According to r2SCAN, the (101) surface of CoNiSi (Pnma) has a surface energy σ of 2.10 J/m2.